Simulation summary

According to r2SCAN+rVV10, a free-standing (001) film of 6 cation layers cut from polar orthorhombic (Pca21) ZrO2 (polar axis c, 1×2 cell, with 2 × (OH⁻ added on the positive face and H⁺ added on the negative face), doped with 2 Sm for Zr and 1 O vacancy per 53 Å² cell, dopants in the middle layers) (remark: not checked against measurements; the doped film is only metastable) has a mean Sm ECoN of 5.9, an average Sm–ligand distance in the first coordination shell of 2.308 Å, an average Bader charge on the samarium atoms of 2.12 e, a nearest-neighbor Sm–Sm distance of 3.50 Å, a shortest Sm–V_O distance of 1.89 Å and a mean change of the bond vectors well away from the dopants of 0.15 Å.